Crystal  System  Method  Remark  Result
gaseous CrO  name: chromium monoxide  PBE0-D3(BJ)//ωB97X-D3(BJ)  a ground state's spin is unsure  EA_ad 1.16 eV
gaseous MoCp(CO)  name: carbonyl(cyclopentadienyl)molybdenum  PBE0-D3(BJ)//ωB97X-D3(BJ)  a ground state's spin is unsure  EA_ad 0.77 eV
gaseous V(SMe)4  name: tetrakis(methanethiolato)vanadium  ωB97M-V//ωB97X-D3(BJ)  not checked against measurements; far from the other functionals  EA_ad 2.60 eV; anion vertical electron detachment energy (VEDE) 2.90 eV
gaseous Si(CH2SiMe3)F3  name: trifluoro(trimethylsilylmethyl)silane  CCSD(T)//ωB97X-D3(BJ)  the ion is at best metastable; a dipole-bound anion wouldn't show in this basis  EA_ad -0.92 eV
gaseous Mn(CF3)(CO)5  name: pentacarbonyl(trifluoromethyl)manganese  r2SCAN-D4//ωB97X-D3(BJ)  not checked against measurements  electron affinity (adiabatic, anion in loosely held pieces) 1.25 eV; anion VDE (anion is a weakly bound complex of fragments) 3.19 eV
gaseous Co(vtms)(NO)  name: nitrosyl(vinyltrimethylsilane)cobalt  ωB97M-V//ωB97X-D3(BJ)  not checked against measurements; spin-contaminated  EA_ad 0.83 eV
gaseous Te(NEt2)  name: (diethylamido)tellurium  ωB97M-V//ωB97X-D3(BJ)  not checked against measurements  EA_ad 1.66 eV
gaseous B(tBu)2  name: bis(tert-butyl)boron  ωB97M-V//ωB97X-D3(BJ)  not checked against measurements; a ground state's spin is unsure  EA_ad 0.12 eV
gaseous Cu(allyl)  name: (allyl)copper  PBE0-D3(BJ)//ωB97X-D3(BJ)  not checked against measurements  EA_ad 0.68 eV; anion vertical electron detachment energy (VEDE) 0.71 eV
gaseous PH2(hmds)  name: (bis(trimethylsilyl)amino)phosphine  ωB97M-V//ωB97X-D3(BJ)  not checked against measurements; the ion is at best metastable  electron affinity (adiabatic, anion in loosely held pieces) -0.43 eV; anion VDE (anion is a weakly bound complex of fragments) 2.24 eV
gaseous Ni(CO)3(PH3)  name: tricarbonyl(phosphine)nickel  CCSD(T)//ωB97X-D3(BJ)  not checked against measurements  electron affinity (adiabatic, anion in loosely held pieces) 0.08 eV; anion VDE (anion is a weakly bound complex of fragments) 1.14 eV
gaseous AlCl2(Me-amd)  name: dichloro(N,N'-dimethylacetamidinato)aluminium  CCSD(T)//ωB97X-D3(BJ)  not checked against measurements; the ion is at best metastable; a dipole-bound anion wouldn't show in this basis  EA_ad -0.08 eV
gaseous ZnEt2(AsH3)  name: (arsine)diethylzinc  CCSD(T)//ωB97X-D3(BJ)  not checked against measurements; the ion is at best metastable  EA_ad -0.30 eV; anion vertical electron detachment energy (VEDE) 1.05 eV
gaseous Co(C4H6)  name: (butadiene)cobalt  ωB97M-V//ωB97X-D3(BJ)  not checked against measurements; a ground state's spin is unsure; spin-contaminated  EA_ad 0.57 eV
gaseous Sc(NH2)(OiPr)  name: amido(isopropoxo)scandium  ωB97M-V//ωB97X-D3(BJ)  not checked against measurements  EA_ad 0.67 eV
gaseous BCl(iPr-amd)  name: chloro(N,N'-diisopropylacetamidinato)boron  ωB97M-V//ωB97X-D3(BJ)  not checked against measurements  EA_ad 0.60 eV
gaseous Pt(CO)2(NCMe)  name: (acetonitrile)dicarbonylplatinum  PBE0-D3(BJ)//ωB97X-D3(BJ)  not checked against measurements; the ion may have a lower form  electron affinity (adiabatic, anion in loosely held pieces) 1.00 eV
gaseous W(CO)5(NCMe)  name: (acetonitrile)pentacarbonyltungsten  B2GP-PLYP-D3(BJ)//ωB97X-D3(BJ)  not checked against measurements; the ion may have a lower form  electron affinity (adiabatic, anion in loosely held pieces) 0.90 eV
gaseous NbF5(NCMe)  name: (acetonitrile)pentafluoroniobium  B2GP-PLYP-D3(BJ)//ωB97X-D3(BJ)  not checked against measurements; the ion may have a lower form  electron affinity (adiabatic, anion in loosely held pieces) 1.46 eV
gaseous AsH(NEtMe)2  name: bis(ethylmethylamino)arsine  ωB97M-V//ωB97X-D3(BJ)  not checked against measurements; the ion is at best metastable  EA_ad -0.55 eV; anion vertical electron detachment energy (VEDE) 1.06 eV
gaseous ZrO  name: zirconium monoxide  PBE0-D3(BJ)//ωB97X-D3(BJ)  a ground state's spin is unsure  EA_ad 1.13 eV
gaseous AlF3(PMe3)  name: trifluoro(trimethylphosphine)aluminium  CCSD(T)//ωB97X-D3(BJ)  not checked against measurements; the ion is at best metastable; a dipole-bound anion wouldn't show in this basis  electron affinity (adiabatic, anion in loosely held pieces) -0.26 eV
gaseous InH3(AsH3)  name: (arsine)trihydridoindium  CCSD(T)//ωB97X-D3(BJ)  not checked against measurements  electron affinity (adiabatic, anion rearranged) 0.54 eV; anion vertical detachment energy (after anion rearrangement) 2.31 eV
gaseous Ni(PH3)  name: (phosphine)nickel  PBE0-D3(BJ)//ωB97X-D3(BJ)  not checked against measurements; the double hybrid and the other functionals disagree  electron affinity (adiabatic, anion in loosely held pieces) 0.55 eV